{"compound": "F-43m CdS(100) on Pm-3m SrZrO3(100), fit 2", "method": "r2SCAN+rVV10", "W_sep [J/m²]": 1.11, "shortest distance across the interface [Å]": 2.17, "interface dipole barrier [eV]": 0.225}
{"compound": "cubic BAs (110) with a CsCl-type HoRh (110) overlayer", "method": "r2SCAN+rVV10", "remark": "this method failed a lab check: work of separation", "W_sep [J/m²]": 2.69}